{"compound": "K2PdF3Br", "space_group": "Amm2", "system": "(010) surface, 19.8 Å film", "method": "DFT-r2SCAN", "surface energy σ [J m-2]": 0.40}
{"compound": "Mg₃RhAg₂", "space_group": "P-3m1", "system": "(10-10) face, 11.8 Å thin film", "method": "r²SCAN+D3(BJ)-ATM", "surface energy σ [J m-2]": 1.50}